Calculated properties

compound	space group	functional	result
Mo6RuGa	Pm-3	r2SCAN meta-GGA	saturation magnetization 0.11 T; electron spin polarisation at ε$_F$ -5 %
AmBa$_6$Cl$_2$F$_{12}$	P$\bar{6}$, No. 174	r2SCAN meta-GGA	saturation magnetization 0.20 T